Computed values

1. amorphous-phase InGaZnO₄, reaction Ga-O + H2O → Ga-OH + H-O of one molecule with one Ga-O bond, minimum from a search over such bonds: PBE0-D3(BJ) on r2SCAN+rVV10 geometries (remark: the same calculation in r2SCAN+rVV10 missed its lab check on reaction energies; a learned potential made the glass; the search is unsure in glasses with a metal; the attacked bond doesn't fully break) reaction energy (from the free gas and the empty glass, negative if favourable) -0.57 eV
2. reaction AlH(N(CH3)2)* → Al(N(CH3)2)* + H* on Al-terminated D023-ZrAl3(110): rev-vdW-DF2 (remark: this method puts whole depositions too far uphill) reaction energy (each species adsorbed separately) 0.32 eV